DFT results

crystal	symmetry	system	method	lowest zone-center optical phonon frequency (negative if imaginary) [cm⁻¹]
AlScIn₂O₆	P6̄m2, hexagonal	-	MACE-MPA-0 (machine-learned potential)	80.73
PbSi₄C₅	R3m, rhombohedral	-3.6% (0001) biaxial strain	PBE	71.07
Al₂AgTi	P4/mmm, tetragonal	under an applied pressure of 1.5 GPa	PBE	146.3
Sc₂ZnS₂Se₂	Cmm2, orthorhombic	in the ZnAl₂S₂Se₂ lattice	SevenNet-0+D3(BJ) (machine-learned potential)	46.96
stannite HgCu₂SiTe₄	I4̄2m, tetragonal	-3.6% (001) biaxial strain	MACE-MPA-0 (machine-learned potential)	38.66
Ga₂La	P6/mmm, hexagonal	-	LDA	51.61
ordered Ge₀.₇₅Si₀.₂₅	P4̄m2, tetragonal	(100) biaxial strain, ε∥ = -3%, ε⊥ = 0	Tersoff (force field)	166.3
CuAu I	-	-	PET-OMat-S (machine-learned potential)	147.1
4H-Ge	-	+2.25% (0001) biaxial strain	PBE	45.01
ordered MgSe₀.₂₅Te₀.₇₅	P4̄m2, tetragonal	-0.75% (100) biaxial strain	PBEsol	41.57
ZrWS₄	P6̄m2, hexagonal	-	LDA	25.04
In₂SiF₆	Fm3̄m, cubic	-	SevenNet-0 (machine-learned potential)	10.71